Calculated properties

formula & case & method & remark & result \\
\hline
O2 on the bare TiN(100) surface & undissociated, 0.86 molecules/nm² & rev-vdW-DF2 & the same calculation in r2SCAN+rVV10 missed its lab check & adsorption energy (negative if bound) -3.04 eV \\
HF adsorbed on graphite(0001) & undissociated, 0.77 molecules/nm² & rev-vdW-DF2//r2SCAN+rVV10 & not checked against measurements & adsorption energy (negative if bound) -0.13 eV \\
CH3F on the Al-terminated (100) surface of RuAl & - & r2SCAN+rVV10//rev-vdW-DF2 & the same calculation in rev-vdW-DF2 missed its lab check & adsorption energy E_ads (negative = bound) -0.37 eV; formation energy E_f with respect to gaseous CH4, HF and H2 0.83 eV \\
MoO2Cl2 on Si-terminated tetragonal MoSi2(112) in the presence of preadsorbed oxygen (7.3 × 10¹⁴ atoms/cm²) & supercell area of 1.24 nm² & optB88-vdW//rev-vdW-DF2 & the same calculation in rev-vdW-DF2 missed its lab check on clean surfaces; the surface itself rearranges; an adsorbed state may be short-lived; it may split as it lands; the layer has a lower arrangement that the search missed; may include a further rebuilding of the surface & adsorption energy E_ads (negative = bound) -3.48 eV \\
(3-aminopropyl)triethoxysilane adsorbed on amorphous Si3N4 with 4.3 NH2 and 4.3 NH per nm² & undissociated, 0.43 molecules/nm² & RPBE-D3//r2SCAN+rVV10 & not checked against measurements; one small patch, and a learned potential made the glass; the surface is metastable, as it has a lower form; a bond of the surface opens & adsorption energy (negative if bound) -1.32 eV \\
aniline adsorbed on bare bixbyite Y2O3(111) & undissociated, 0.52 molecules/nm² & r2SCAN+rVV10 & - & adsorption energy (negative if bound) -1.80 eV \\
Mo(C6H6)2 adsorbed on silicon (100)-(2×1) terminated with one Cl per dimer atom & undissociated, 0.85 molecules/nm² & rev-vdW-DF2//r2SCAN+rVV10 & not checked against measurements; the gap nearly closes, so it's sensitive to the cell and method & adsorption energy (negative if bound) -0.83 eV \\
ClF3 on fluorinated wurtzite ZnO(10-10), surface F density 11.9 × 10¹⁴ cm⁻² & undissociated, 0.75 molecules/nm² & r2SCAN+rVV10 in VASP & not checked against measurements; the surface is metastable, as it has a lower form; at best metastable, as a reacted form is lower in r2SCAN+rVV10 & adsorption energy (negative if bound) -0.84 eV \\
H2O2 adsorbed on dried amorphous SiO2, with strained, exposed Si and 1.4 free OH per nm² & coverage 0.69 per nm², intact & r2SCAN+rVV10 & this method missed its lab check; one small patch, and a learned potential made the glass; the surface is metastable, as it has a lower form & adsorption energy (negative if bound) -1.14 eV \\
EtCOOH adsorbed on bare Ru(0001) & coverage 0.99 per nm², intact & rev-vdW-DF2 & the same calculation in r2SCAN+rVV10 missed its lab check & adsorption energy (negative if bound) -0.99 eV \\
CF2 adsorbed on Mo(110)-(2×1)-O with 0.5 ML O in threefold hollows & undissociated, 0.89 molecules/nm² & rev-vdW-DF2 & not checked against measurements & adsorption energy (negative if bound) -2.16 eV \\
HNEt2 adsorbed on bare cubic TaN(100), distorted & undissociated, 0.65 molecules/nm² & r2SCAN+rVV10 & this method missed its lab check; the thin slab distorts; the surface is metastable, as it has a lower form & adsorption energy (negative if bound) -1.60 eV \\
adsorbed SiCl4 on 4H-SiC(000-1):H with every surface C site bearing one H & undissociated, 1.02 molecules/nm² & ωB97M-V//r2SCAN+rVV10 & not checked against measurements & adsorption energy (negative if bound) -0.42 eV \\
GaAs(110) with one OH on each top Ga and one H on each top As, with adsorbed H2S & undissociated, 0.74 molecules/nm² & ωB97M-V//r2SCAN+rVV10 & not checked against measurements; the surface is metastable, as it has a lower form; at best metastable, as a reacted form is lower in r2SCAN+rVV10 & adsorption energy (negative if bound) -0.37 eV \\
RuCp2 adsorbed on aminated monoclinic HfO2(001), with 3.8 bridging NH2 and 3.8 bridging OH per nm² & undissociated, 0.95 molecules/nm² & rev-vdW-DF2//r2SCAN+rVV10 & not checked against measurements; the surface is metastable, as it has a lower form & adsorption energy (negative if bound) -0.53 eV \\
SF4 adsorbed on bare CoSi2(111), ending in a Si-Co-Si trilayer & coverage 0.91 per nm², intact & rev-vdW-DF2 & not checked against measurements; at best metastable, as a reacted form is lower in r2SCAN+rVV10 & adsorption energy (negative if bound) -0.25 eV \\
hexafluoroacetylacetone (enol) adsorbed on chlorinated rutile TiO2(110), with 2.6 terminal Cl and 2.6 bridging Cl per nm² & coverage 0.87 per nm², intact & r2SCAN+rVV10 & not checked against measurements; depends on the slab's thickness & adsorption energy (negative if bound) -1.28 eV \\
SiH3CH3 adsorbed on Sc/Si-terminated ScSi(010) (axes c < a < b) & - & optB88-vdW//rev-vdW-DF2 & the same calculation in rev-vdW-DF2 missed its lab check & adsorption energy E_ads (negative = bound) -1.13 eV; formation energy E_f with respect to gaseous CH4, SiH4 and H2 -0.89 eV \\
AlMe2Cl adsorbed on amorphous Al2O3 with 7.2 OH per nm² & coverage 0.90 per nm², intact & ωB97M-V//r2SCAN+rVV10 & not checked against measurements; one small patch, and a learned potential made the glass; counts from the monomer, though the vapour can be largely dimers; the surface is metastable, as it has a lower form; a bond of the surface opens & adsorption energy (negative if bound) -2.28 eV \\
[CH3][N]1[SiH]2[N]([CH3])[C]12[CH3] adsorbed on Co(0001) & - & rev-vdW-DF2 & this method missed its lab check; some starts fell apart, so it may be short-lived & adsorption energy E_ads (negative = bound) -3.42 eV; energy of formation from CH4(g), NH3(g), SiH4(g) and H2(g) 1.95 eV \\
trisilylamine adsorbed on a free monolayer of MoS2 & undissociated, 0.72 molecules/nm² & ωB97M-V//r2SCAN+rVV10 & not checked against measurements & adsorption energy (negative if bound) -0.61 eV \\
SiH2I2 adsorbed on W(110), with half a layer of O in threefold hollows (2×1) & coverage 0.88 per nm², intact & rev-vdW-DF2 & not checked against measurements; at best metastable, as a reacted form is lower in r2SCAN+rVV10 & adsorption energy (negative if bound) -0.70 eV \\
HF on the bare GaP(110) surface & undissociated, 0.80 molecules/nm² & r2SCAN+rVV10 & this method missed its lab check & adsorption energy (negative if bound) -0.67 eV \\
SiH3F adsorbed on Si/Ti-terminated Ti5Si3(0001) & - & optB88-vdW//rev-vdW-DF2 & the same calculation in rev-vdW-DF2 missed its lab check; the program warned about an electronic state & adsorption energy E_ads (negative = bound) -2.42 eV; formation energy E_f with respect to gaseous HF, SiH4 and H2 -3.58 eV \\
SiBr3I adsorbed on Si-terminated C54-TiSi2(111) & - & optB88-vdW//rev-vdW-DF2 & the same calculation in rev-vdW-DF2 missed its lab check & adsorption energy E_ads (negative = bound) -0.63 eV; energy of formation from HBr(g), SiH4(g), HI(g) and H2(g) -3.62 eV \\
SiH3(NiPr2) adsorbed on AlN(0001), with NH2 on three in four of the top Al atoms and NH3 on the rest & coverage 1.00 per nm², intact & HSE06-D3//r2SCAN+rVV10 & not checked against measurements; the slab has an unscreened polarization field & adsorption energy (negative if bound) -0.56 eV \\
CF3I adsorbate on the clean (111) surface of copper & undissociated, 1.14 molecules/nm² & r2SCAN+rVV10 & this method missed its lab check & adsorption energy (negative if bound) -0.71 eV \\
CH3 on the (211) surface of iridium & - & optB88-vdW//rev-vdW-DF2 & the same calculation in rev-vdW-DF2 missed its lab check & adsorption energy E_ads (negative = bound) -2.60 eV; energy of formation from CH4(g) and H2(g) -0.19 eV \\
SiH2 adsorbed on the clean, buckled-dimer Ge(100)-p(2×2) surface & undissociated, 0.78 molecules/nm² & rev-vdW-DF2//r2SCAN+rVV10 & the same calculation in r2SCAN+rVV10 missed its lab check & adsorption energy (negative if bound) -2.66 eV \\
HI adsorbed on hydroxylated monoclinic ZrO2(-111), with 4.5 bridging OH per nm² & coverage 0.75 per nm², intact & rev-vdW-DF2//r2SCAN+rVV10 & not checked against measurements; at best metastable, as a reacted form is lower in r2SCAN+rVV10 & adsorption energy (negative if bound) -0.41 eV \\
Al(N(CH3)2)2(CH3) adsorbed on Al-terminated Al3Ta(110) & - & r2SCAN+rVV10//rev-vdW-DF2 & the same calculation in rev-vdW-DF2 missed its lab check & adsorption energy E_ads (negative = bound) -3.10 eV; formation energy (reference phases: Al(s), CH4(g), NH3(g), H2(g)) 1.38 eV \\
Pt(MeCp)Me3 adsorbed on bare NiSi(010), in the setting Pnma, whose b is the shortest axis & undissociated, 0.89 molecules/nm² & vdW-DF2 & not checked against measurements; partly dissociated, with a bond stretched by over 18%; the thin slab distorts; the surface is metastable, as it has a lower form; at best metastable, as a reacted form is lower in r2SCAN+rVV10 & adsorption energy (negative if bound) -0.90 eV \\